Calculated properties

layered hexagonal AlN alloyed with Ca and Zr (16.7% and 16.7% of the cation sublattice, respectively), flat layers imposed, Al32Ca8Zr8N48 SQS supercell, one configuration, coherent with wurtzite (0001) at -2% biaxial strain | LDA (remark: not checked against measurements) | energy difference from the wurtzite film, E − E_film(wurtzite): 386.2 meV per formula unit
layered hexagonal (held flat) AlN with Mg on 8.33% of the cation sites and Zr on 8.33% of the cation sites, clamped to the wurtzite phase's (0001) plane at +2% biaxial strain, one quasi-random Al40Mg4Zr4N48 cell | PBEsol (remark: not checked against measurements) | energy difference from the wurtzite film, E − E_film(wurtzite): 162.4 meV per formula unit